Simulation summary

At the PBEsol level, Cu on Pt's site next to a vacancy of Pt in Pt [Fm-3m] (in the lowest form on its migration path) (remark: a rival form or path lies close; this method missed its lab check) shows a relaxation volume ΔV_rel of -9.9 Å³.
At the r²SCAN level, a cobalt atom occupying a hafnium lattice site (CoHf) in monoclinic hafnium oxide (ground-state configuration in each charge state) (remark: not checked against measurements) shows a relaxation volume of the defect with charge -1, electron chemical potential at the VBM of -1.4 Å³ and a charge-state -1 relaxation volume, Fermi level pinned to the conduction band edge of -2.3 Å³.
According to r²SCAN, interstitial O in TiSi [Pnma] (another low site, O next to 4 Ti and 2 Si, 1.91 Å from the nearest ideal Ti site) (remark: rough, from a coarse k-mesh) has a relaxation volume ΔV_rel of 8.4 Å³.
At the PBEsol level, tungsten at an interstitial site (W_i) in hafnon (hafnium silicate) (ground-state configuration along the migration path) (remark: not checked against measurements) shows a relaxation volume of the defect with charge +2, electron chemical potential at the VBM of 12.5 Å³ and a charge-state +2 relaxation volume, Fermi level pinned to the conduction band edge of 19.8 Å³.
According to r²SCAN, a substitutional chlorine impurity (ClSi) in silicon-I (ground-state configuration in each charge state) (remark: the spin is unsure) has a relaxation volume of the defect with charge +1, electron chemical potential at the VBM of 10.6 Å³, a charge-state +1 relaxation volume, Fermi level pinned to the conduction band edge of 7.8 Å³, a lower bound over defect orientations of the formation energy change per unit tensile biaxial strain in the (001) plane, charge +1, Fermi level at VBM of -104 meV/%, an upper bound over defect orientations of the formation energy change per unit tensile biaxial strain in the (001) plane, charge +1, Fermi level at VBM of -36 meV/%, a strain derivative of the defect formation energy for uniaxial stress along [110] (tensile strain positive), charge state +1, EF at the VBM, minimum over defect orientations of -49 meV/% and an upper limit over orientations of the formation energy vs. tensile strain slope, uniaxial stress along [110], charge +1, Fermi energy at the valence band edge of 4 meV/%.
According to r²SCAN, a carbon interstitial adjacent to oxygen at an interstitial site (C_i–O_i) in 4H-silicon carbide [P63mc, No. 186] (ground-state configuration in each charge state) (remark: not checked against measurements) has a relaxation volume of the defect with charge +1, electron chemical potential at the VBM of 18.8 Å³, a charge-state +1 relaxation volume, Fermi level pinned to the conduction band edge of 19.2 Å³, a sensitivity of the defect formation energy to biaxial tensile strain in the (001) plane, charge state +1, electron chemical potential at the VBM of -292 meV/%, a strain derivative of the defect formation energy for uniaxial stress along [100] (tensile strain positive), charge state +1, EF at the VBM, minimum over defect orientations of -165 meV/% and an upper limit over orientations of the formation energy vs. tensile strain slope, uniaxial stress along [100], charge +1, Fermi energy at the valence band edge of -21 meV/%.
At the r²SCAN level, helium at an interstitial site (He_i) in iridium [Fm-3m, No. 225] (most favorable position, He 4-fold coordinated by Ir) (remark: rough, from a coarse k-mesh) shows a relaxation volume ΔV_rel of 7.6 Å³.
At the HSEsol level, Y on La's site in hexagonal La2O3 [P-3m1] (in its lowest form at each charge) (remark: not checked against measurements) shows a relaxation volume of the defect with charge -1, electron chemical potential at the VBM of -4.4 Å³ and a charge-state -1 relaxation volume, Fermi level pinned to the conduction band edge of -4.5 Å³.
According to PBEsol, a platinum atom occupying a cobalt lattice site (PtCo) in B20 cobalt monosilicide [P213, No. 198] (remark: a doubtful electronic state; not checked against measurements) has a relaxation volume ΔV_rel of 7.0 Å³, a slope of the defect formation energy versus biaxial strain in the (001) plane (tensile positive) of -129 meV/% and a strain coefficient of the formation energy for uniaxial stress along [100], tension positive of -46 meV/%.
According to PBEsol, Cr on Al's site in theta-CuAl2 [I4/mcm] (remark: not checked against measurements) has a relaxation volume ΔV_rel of -3.4 Å³, a local magnetic moment on the solute atom of 2.9 μB, a defect-induced magnetic moment change ΔM of 3.1 μB, a slope of the defect formation energy versus biaxial strain in the (001) plane (tensile positive) of -1 meV/% and a strain coefficient of the formation energy for uniaxial stress along [100], tension positive of 0 meV/%.
At the r²SCAN level, platinum at an interstitial site (Pt_i) in α-gallium nitride (ground-state configuration in each charge state) (remark: not checked against measurements) shows a relaxation volume of the defect with charge +2, electron chemical potential at the VBM of 23.7 Å³, a charge-state +2 relaxation volume, Fermi level pinned to the conduction band edge of 35.1 Å³, a sensitivity of the defect formation energy to biaxial tensile strain in the (001) plane, charge state +2, electron chemical potential at the VBM of -451 meV/%, a strain derivative of the defect formation energy for uniaxial stress along [100] (tensile strain positive), charge state +2, EF at the VBM, minimum over defect orientations of -155 meV/% and an upper limit over orientations of the formation energy vs. tensile strain slope, uniaxial stress along [100], charge +2, Fermi energy at the valence band edge of -147 meV/%.
According to r²SCAN, a substitutional tin impurity adjacent to an aluminum vacancy (SnAl–VAl) in fcc aluminum (ground-state configuration along the migration path) (remark: the same calculation in PBEsol missed its lab check) has a relaxation volume ΔV_rel of 6.0 Å³.